Calculated properties

When the reaction butanal → C4H7O* + H* (by C-H scission) on clean ruthenium (0001) surface (surface cell area 1.01 nm²) is calculated with r2SCAN+rVV10, the dTS(C–H) of the bond cleaved in the reaction is 1.49 Å, the minimum possible magnitude of the transition state's imaginary frequency is 839 1/cm and the ZPE correction to ETS (reference: separated reactants) is -0.19 eV.

When the reaction MoCp2H2 → C10H11Mo* + H* (by C-H scission; MoCp2H2 = bis(cyclopentadienyl)dihydridomolybdenum) on clean molybdenum (110) surface (surface cell area 1.12 nm²) is calculated with r2SCAN+rVV10, the dTS(C–H) of the bond cleaved in the reaction is 1.51 Å and the minimum possible magnitude of the transition state's imaginary frequency is 963 1/cm.